Calculated properties

1. WMoO$_{6}$ (space group Pm): rev-vdW-DF2 energy relative to the P21/m order with 0% unlike pairs -1.558 meV/atom